Computed values

the complex formed between SiCl₃(CH₂CH₂CH₃) and Si(OH)₂(OSiH₃)₂ before they react in the gas phase to yield Si(OH)(OSiH₃)₂(OSiCl₂(CH₂CH₂CH₃)) and HCl (singlet; second reactant: a molecular model of a geminal silanol; surface modeled: silica) was studied in PW6B95-D3(BJ)//ωB97X-D3(BJ) (remark: not checked against measurements), where its enthalpy at 298 K relative to the separated reactants equals -29.5 kJ/mol.
the product complex for the gas-phase abstraction reaction TiI₄ + SiH₃ → TiI₃ + SiH₃I (doublet) was studied in ωB97M-V//ωB97X-D3(BJ) (remark: not checked against measurements), where its enthalpy at 298 K relative to the separated reactants equals -168.7 kJ/mol.
Within r²SCAN-D4//ωB97X-D3(BJ), the product complex of the gas-phase reaction Si(CH3)3(OCH3) + Si(OH)(OSiH3)3 → Si(CH3)3(OSi(OSiH3)3) + CH3OH (singlet; second reactant: a molecular model of a lone silanol; surface modeled: silica) (remark: not checked against measurements) is found to have an enthalpy at 298 K relative to the separated reactants of -55.5 kJ/mol.
an intermediate of the gas-phase oxidative addition CuCl + SiH4 → CuH(SiH3)Cl (singlet, with both the old and the new bonds) was studied in r²SCAN-D4//ωB97X-D3(BJ) (remark: not checked against measurements), where its enthalpy at 298 K relative to the separated reactants equals -119.1 kJ/mol.
the reactant-side complex (gas-phase ligand exchange, WCl₅ + Zn(C₂H₅)₂ → W(C₂H₅)Cl₄ + Zn(C₂H₅)Cl) (doublet) was studied in r²SCAN-D4//ωB97X-D3(BJ) (remark: not checked against measurements; strong spin-orbit coupling is left out), where its enthalpy at 298 K relative to the separated reactants equals -23.4 kJ/mol.
the post-reaction complex of the ligand exchange Al(CH₃)₃ + AlI₃ → Al(CH₃)₂I + Al(CH₃)I₂ in the gas phase (singlet) was studied in PW6B95-D3(BJ)//ωB97X-D3(BJ) (remark: not checked against measurements), where its enthalpy at 298 K relative to the separated reactants equals -146.3 kJ/mol.
the reactant complex of the gas-phase abstraction MoH2Cp2 + OH → MoHCp2 + H2O (doublet) was studied in PW6B95-D3(BJ)//ωB97X-D3(BJ) (remark: not checked against measurements), where its enthalpy at 298 K relative to the separated reactants equals -123.3 kJ/mol.
Within r²SCAN-D4//ωB97X-D3(BJ), the reactant complex of the gas-phase abstraction Ir(EtCp)(chd) + H → Ir(cyclo[C(CH2CH2)CHCHCHCH])(chd) + H2 (doublet; chd: 1,3-cyclohexadiene) (remark: not checked against measurements) is found to have an enthalpy at 298 K relative to the separated reactants of -3.8 kJ/mol.
Within PBE0-D3(BJ)//ωB97X-D3(BJ), an intermediate of the gas-phase abstraction Ta(CH3)3Cl2 + SiH3 → Ta(CH3)3Cl + SiH3Cl (doublet, with both the old and the new bonds) (remark: not checked against measurements; strong spin-orbit coupling is left out) is found to have an enthalpy at 298 K relative to the separated reactants of -27.6 kJ/mol.
Within ωB97M-V//ωB97X-D3(BJ), an intermediate of the gas-phase oxidative addition Ru(dmbd)(CO)2 + CH4 → RuH(dmbd)(CH3)(CO)2 (singlet, with both the old and the new bonds; dmbd: 2,3-dimethylbutadiene) (remark: not checked against measurements) is found to have an enthalpy at 298 K relative to the separated reactants of -27.6 kJ/mol.
Within PW6B95-D3(BJ)//ωB97X-D3(BJ), the reactant complex of the gas-phase reaction Al(CH3CH(CH3)O)(CH3)2 + SiH3NHSiH3 → Al(N(SiH3)2)(CH3)2 + CH3CH(CH3)OH (singlet; second reactant: a molecular model of an imide bridge; surface modeled: silicon nitride) (remark: not checked against measurements) is found to have an enthalpy at 298 K relative to the separated reactants of -71.9 kJ/mol.
an intermediate species in the vapor-phase ligand exchange of HfI₄ with AlH(CH₃)₂ producing HfHI₃ and Al(CH₃)₂I (singlet, with both the old and the new bonds) was studied in PBE0-D3(BJ)//ωB97X-D3(BJ) (remark: not checked against measurements), where its enthalpy at 298 K relative to the separated reactants equals -105.1 kJ/mol.
Within PBE0-D3(BJ)//ωB97X-D3(BJ), the product complex of the gas-phase protolysis Ir(MeCp)(chd) + CH3OH → Ir(CH3O)(chd) + MeCpH (singlet; MeCpH: 1-methylcyclopentadiene, chd: 1,3-cyclohexadiene) (remark: not checked against measurements) is found to have an enthalpy at 298 K relative to the separated reactants of 80.8 kJ/mol.
Within PW6B95-D3(BJ)//ωB97X-D3(BJ), the product complex of the gas-phase protolysis Ru(C2H5)Cp(CO)2 + HI → Ru(C2H5)I(CO)2 + CpH (singlet) (remark: not checked against measurements) is found to have an enthalpy at 298 K relative to the separated reactants of 8.7 kJ/mol.
the reactant complex of the gas-phase ligand exchange TaBr5 + AlCl3 → TaBr4Cl + AlBrCl2 (singlet) was studied in r²SCAN-D4//ωB97X-D3(BJ) (remark: not checked against measurements), where its enthalpy at 298 K relative to the separated reactants equals -50.2 kJ/mol.
an intermediate of the gas-phase ligand exchange Ir(MeCp)(chd) + AlCl3 → Ir(chd)Cl + Al(MeCp)Cl2 (singlet, with both the old and the new bonds; chd: 1,3-cyclohexadiene) was studied in ωB97M-V//ωB97X-D3(BJ) (remark: not checked against measurements), where its enthalpy at 298 K relative to the separated reactants equals -9.5 kJ/mol.